formula	space group	case	method	remark	result
thermal ALD of iridium on (100)-oriented iridium by consecutive exposures to Ir(C₂H₄)₂(acetylacetonate), O₂ and H₂	-	doses: 10 Pa for 2 s then 100 Pa for 10 s then 100 Pa for 10 s, with 5 s purges, acac: acetylacetonate	a mean-field microkinetic model on rev-vdW-DF2 (worse than guessing on published processes)	this model missed its lab check; the precursor already loosens a ligand as it lands; the model has no sink for the precursor's carbon, so any that stays limits growth; etching; that may be false, as this functional puts deposition too far uphill; the outcome rests on a by-product's vapour pressure, which is very unsure; etching may be this functional's error	net Ir GPC at 400 °C -5.3 atoms/nm²
non-centrosymmetric orthorhombic HfO₂ (Pca2_1) with a cation-site La fraction of 12.5%, a compensating O-site vacancy fraction of 3.12% and dopant clustering on adjacent sites	-	mechanically free, Hf₂₈La₄O₆₂ cell, homogeneous polarization reversal along the pathway through the tetragonal polymorph	HSE06 on r2SCAN+rVV10 geometries	not checked against measurements; the polar phase is strongly distorted	polarization reversal barrier 14.9 meV per formula unit
pristine Cu(111)	-	one impact of a neutral 75 eV Ar atom, 0° off normal, aimed 0.1 Å from the center of the most open top-layer hollow, initial line of flight 1.36 and 1.47 Å from two top Cu atoms, T_sub = 0 K, depth w.r.t. the uppermost host atom (+ below, − above)	r2SCAN molecular dynamics	one trajectory, not a mean	kinetic energy (KE) of the substrate atoms at a simulation time of 22.7 fs 11.64 eV; kinetic energy (KE) of the substrate atoms at a simulation time of 27.3 fs 18.39 eV; kinetic energy (KE) of the substrate atoms at a simulation time of 48.4 fs 36.03 eV; kinetic energy (KE) of the substrate atoms at a simulation time of 137.6 fs 16.72 eV; kinetic energy (KE) of the substrate atoms at a simulation time of 243 fs 14.77 eV; kinetic energy (KE) of the substrate atoms at a simulation time of 303.9 fs 13.90 eV
α-Al2O3	R-3c	interstitial Pt, net spin 0 μB at charge +2 and 1 μB at charge +1	DD-r2SCAN	-	ΔQ (+2/+1) 6.50 amu^½ Å; maximum ionic displacement between the +2 and +1 charge states 0.40 Å
wurtzite ZnO	P6_3mc, No. 186	technetium on the zinc site, net spin 3 μB at charge +2 and 4 μB at charge +1, in a metastable form at charge +2	DD-r2SCAN	-	double donor level (1+/2+) above E_v 2.18 eV; double donor level (1+/2+) below E_c 1.17 eV
clean h-La₂O₃(0001) surface	-	surface O atom (bonded to 4 La; 0.8 Å below the adsorbate-free surface's top heavy atom; one of 2 alike) beside reacted NF3 (split into NO (with O from the slab, on La and O) and 3 × F (on La)), surface coverage 0.83 nm⁻²	r2SCAN+rVV10	other products may be lower	minimum bond distance r_min(O–La) 2.28 Å; largest bonded O–La distance 2.71 Å
H_i in a-In-Zn-O (In:Zn = 5:1)	-	174-atom supercell, sample 3	HISS + transition-state theory with r2SCAN prefactors	a learned potential made the glass; the activation energy is too high, to judge by measurements; corrected for the glass's own relaxation	log10 of the effective defect diffusivity in cm²/s at 400 °C, Fermi level at the conduction band minimum, including trapping at charge -1 -9.9
interstitial H in amorphous Sn-Zn oxide (Sn:Zn = 1:1)	-	-	HISS	a learned potential made the glass; not checked against measurements	standard deviation over sites of the (+1/-1) transition level (only hydride configurations counted for charge -1) 0.19 eV
cleavage of Si₂H₆* to 2 SiH₃* on Si-terminated tetragonal MoSi₂(112) at 16.9 nm⁻² F precoverage	-	1.24 nm² surface supercell	r2SCAN+rVV10//rev-vdW-DF2	the same calculation in rev-vdW-DF2 missed its lab check on clean surfaces' barriers; the surface itself rearranges; the layer has a lower arrangement that the search missed; the layer rearranges into a higher form than its reference, and a lower one may exist; may include a further rebuilding of the surface; only an estimate, as no saddle converged	activation energy (E_a) relative to the adsorbed reactant state 4.30 eV
In_Hf point defect close to the interface of amorphous HfO₂ on amorphous In₃GaZn₂O₈	-	within a-In₃GaZn₂O₈, 0.0 Å beyond interface 1, first shell of 6 O	HSE	one site in one model; involves a charge at which the stack's own anions bond to each other; this method missed its lab check; includes rebonding	ΔQ (+1/-1) 10.5 amu^½ Å
interstitial Ti impurity in hydrogenated silicon nitride dielectric (amorphous SiN:H, [H] = 20 at.%)	-	most stable site in each amorphous cell, cell-averaged	r²SCAN	not checked against measurements; the glass is a bond-switching model	triple donor level (2+/3+) above E_v 0.47 eV; double donor level (1+/2+) above E_v 0.83 eV; donor level (0/1+) above E_v 2.14 eV
O-substituted TiN(100) (5.6 O per nm² on N sites), initially bare	-	recoil ejection of TiO from the surface, Ti at z_top − 0.27 Å (z_top = highest atom), TiO kicked as one unit along the outward normal with its shared ligands, bonded to the surface via 3 Ti-N, 1 Ti-O and 4 O-Ti, A = 0.71 nm², T = 0 K, 11.17 eV recoil, single trajectory	r2SCAN molecular dynamics	-	Δz(TiO, t = 9.2 fs) 0.52 Å; Δz(TiO, t = 19.35 fs) 1.05 Å; Δz(TiO, t = 30.47 fs) 1.56 Å; Δz(TiO, t = 43.15 fs) 2.04 Å; Δz(TiO, t = 60.35 fs) 2.57 Å; Δz(TiO, t = 79.23 fs) 3.06 Å
Zr monomer on Au(100)	-	-	GGA-PBEsol	the same calculation in r2SCAN+rVV10 missed its lab check on metal adatoms; the adatom is metastable, as it's lower once it enters or rearranges the surface	adatom adsorption energy E_ads (gas-phase atom as zero, negative if bound) -6.444 eV
amorphous Ga-Zn-O with Ga:Zn = 5:1	-	O atom (of a hydroxyl; neighbours Ga at 1.87 Å (which has 4 O), Zn at 2.01 Å (4 O), Zn at 2.19 Å (5 O); H at 1.027 Å; 1.03 Å from the defect) at interstitial H (charge -1; as a hydroxyl; nearest metals Ga at 2.4 Å, Zn at 2.5 Å, Zn at 2.5 Å, Ga at 2.6 Å and Ga at 2.7 Å)	HSE06 on r2SCAN geometries	such values missed their lab check; a learned potential made the glass; metals trap two of the electrons; includes a lasting rearrangement of the glass	¹⁷O C_Q -3.35 MHz; quadrupolar asymmetry parameter η_Q 0.49
Rh atom inserted into amorphous SnO₂	-	+3 charge state, Fermi level at the middle of the gap, averaged over supercells using the most stable site in each	HSE06 on r2SCAN geometries	not checked against measurements; a learned potential made the glass; charge or spin leaves the guest in some cells; an electronic state is unsure; this method may prefer other sites	solution energy relative to a free Rh atom -7.21 eV
the product complex of the gas-phase ligand exchange HfH3Cl + SiH4 → HfH4 + SiH3Cl	-	singlet	r2SCAN-D4//ωB97X-D3(BJ)	not checked against measurements	relative enthalpy at 298 K (vs. separated reactants) 87.6 kJ mol⁻¹
tetragonal Si₂W	No. 139	Y_W defect	r²SCAN	not checked against measurements; may not be converged with the cell's size	defect formation energy of dissolved Y, chemical potentials fixed by bulk Y and bulk W 3.08 eV
the reaction H2O2* → 2 OH* on Rh(111) precovered with 2.5 Me-amd per nm²	-	1.57 nm² cell, Me-amd: N,N'-dimethylacetamidinate	harmonic transition-state theory on RPBE//rev-vdW-DF2	any barrier to entering the layer is left out	log₁₀ of the reaction probability per gas-surface collision at 300 °C, without blocking by the layer -3.7
alpha-quartz O₂Si	-	Hᵢ-S_O, net spin moment: 1 μB for charge 0, 0 μB for charge -1, metastable defect configuration for charge 0	r²SCAN	one charge is never the lowest (negative U); such values missed their lab check	emission FWHM at 0 K for electron capture in charge state 0 0.53 eV; free-to-bound emission linewidth at 0 K (hole capture in charge state -1) 0.53 eV
cubic AlAs	No. 216	Mn_Al substitutional defect at a 30° Shockley partial with Al core, Burgers vector 1/6⟨112⟩, line along ⟨110⟩, glide plane (111), core structure: glide set, with its core atoms paired along the line, one defect per 16.1 Å of line	HSE06 on r2SCAN geometries	not checked against measurements; includes the potential of a charged line, which depends on the cell	charge transition level ε(+1/-1) at the dislocation core, relative to the bulk VBM 1.32 eV
TiSi₂(131) surface step SiIN(CH₃)₂(ad) → SiN(CH₃)₂(ad) + I(ad) (Strukturbericht C54, Si/Ti-terminated, cell edges a < b < c)	-	-	harmonic transition-state theory on r2SCAN+rVV10//rev-vdW-DF2	the same calculation in rev-vdW-DF2 missed its lab check on barriers; a bond is so stretched that an adsorbate may be little more than its pieces	log10 of the rate constant of the forward reaction in s⁻¹ at 200 °C 7.7; log10 of the rate constant of the forward reaction in s⁻¹ at 300 °C 8.6; log10 of the rate constant of the forward reaction in s⁻¹ at 400 °C 9.2
monoclinic HfO₂	No. 14	Sn_Hf-Si_Hf, charge +1, spin 1/2, about C1 symmetry, nucleus: Hf with 7 O at 2.02 to 2.31 Å, 2.14 Å from the atom with the most spin	r2SCAN on HSE06 geometries	the isotropic part lacks core polarization	¹⁷⁷Hf Fermi contact hyperfine interaction -14.7 MHz; ¹⁷⁷Hf dipolar HFC A_dip (A∥ = A_iso + 2A_dip) -0.27 MHz
amorphous In-Ga-O with In:Ga = 1:2	-	Ga atom (neighbours O at 1.93, 1.96, 2.04 and 2.08 Å; H at 1.57 Å; nearest metal Ga at 2.98 Å; 1.57 Å from the defect) at an O vacancy holding two H (charge +2; as one H on metal and a hydroxyl; the missing O was bonded to 3 Ga; nearest metals Ga at 1.8 Å, Ga at 2.3 Å, Ga at 2.7 Å, Ga at 3.0 Å and Ga at 3.0 Å)	r2SCAN ΔSCF	not checked against measurements; a learned potential made the glass; without the cell's charged background, about 0.2 eV higher per unit of positive charge	core-electron binding energy shift ΔCEBE of Ga 2p from the Ga mean in the defect-free film 0.33 eV
wurtzite GaN	-	P_N-Ca_Ga, charge-state-specific ground-state geometry	HSE	not checked against measurements	ΔV_rel (q = +1, E_F = E_V) 24.2 Å3; trace of the relaxation volume tensor for q = +1, E_F at the CBM 30.3 Å3; slope of defect formation energy vs. (001) biaxial tensile strain, charge state +1, Fermi level at VBM -437 meV/%; strain sensitivity of the defect formation energy under [100] uniaxial tensile stress, signed minimum over orientations (q = +1, Fermi level at VBM) -241 meV/%; max ∂E_form/∂ε for [100] uniaxial stress, tension positive, maximum taken over orientations, charge state q = +1, ε_F = VBM -29 meV/%
Si+Sn co-substituted ZrO₂ with the tetragonal P42/nmc structure (cation-site fractions: 3.12% Si, 3.12% Sn)	-	relaxed lattice parameters and positions (zero stress), one Zr₃₀SiSnO₆₄ SQS, no configurational averaging	r2SCAN+rVV10	not checked against measurements	smallest of the three pseudocubic lattice parameters 5.074 Å; pseudocubic lattice parameter b_pc, with a_pc ≤ b_pc ≤ c_pc 5.075 Å; maximum pseudocubic lattice parameter 5.210 Å
the reaction NiCp2* + H* → Ni(Cp)* + CpH* on Ni(111)	-	-	rev-vdW-DF2	this method missed its lab check; the path may rise further; only an estimate, as no saddle converged	activation energy relative to the separately adsorbed reactants 0.68 eV
N₂H₄* → 2 NH₂* on N(CH₃)₂-precovered Mo(321) (3.6 N(CH₃)₂/nm²)	-	1.11 nm² surface supercell	rev-vdW-DF2	this method missed its lab check on clean surfaces' barriers; any barrier to entering the layer is left out	transition-state energy relative to the gas-phase reactant -0.78 eV
amorphous In-Zn oxide (In:Zn = 1:5)	-	Zn atom (bonded to 4 O; 3.63 Å from the defect) at interstitial H (charge -1; as H on metal; nearest metals Zn at 1.6 Å, Zn at 1.7 Å, Zn at 2.9 Å, Zn at 3.2 Å and Zn at 3.2 Å)	HSE06 on r2SCAN geometries	such values missed their lab check; a learned potential made the glass; usually not the lowest form at this charge; includes a lasting rearrangement of the glass; the sign means little, as η is near 1	⁶⁷Zn C_Q -14.0 MHz
Hf(NMe2)4 adsorbed on Ge(111), with one Cl on each top Ge atom	-	non-dissociative adsorption, θ = 0.80 nm⁻²	r2SCAN+rVV10	not checked against measurements; the gap nearly closes, so it's sensitive to the cell and method	adsorption energy, negative when adsorption is favourable -0.62 eV
hexagonal Ru	No. 194	randomly distributed substitutional Co on Ru sites, concentration of 12.0 per 100 lattice sites, magnetic moments initialized parallel	LDA on PBEsol geometries	-	magnetic moment magnitude averaged over atoms 0.00 μB; largest local magnetic moment magnitude 0.19 μB
Mo substituting for Si at the coincidence interface of Si-terminated CoSi2(111) with β-Si3N4(0001)	-	one solute atom per 0.49 nm², matched at 4:1 surface cells, rotated by 0°, Si3N4 strained by -1.2% and -1.2%	GGA-PBEsol	not checked against measurements; an idealized interface, with no sites tried inside the Si3N4; depends on the coverage, as the cell is narrow	minimum segregation energy over all sites, relative to a substitutional site in bulk CoSi₂ (negative if bound) -0.11 eV
amorphous Ga-Zn-O with Ga:Zn = 2:1	-	Ga atom (with a share of the trapped electrons; neighbours O at 1.85, 1.94 and 1.99 Å; nearest metal Ga at 2.38 Å; 2.45 Å from the defect) at interstitial H (charge -1; as a hydroxyl; nearest metals Ga at 2.4 Å, Zn at 2.5 Å, Ga at 2.7 Å, Zn at 2.8 Å and Ga at 2.9 Å)	HSE06 on r2SCAN geometries	such values missed their lab check; a learned potential made the glass; metals trap two of the electrons; includes a lasting rearrangement of the glass; the sign means little, as η is near 1	NQCC C_Q for Ga-71 -30.4 MHz; quadrupolar asymmetry parameter η_Q 0.89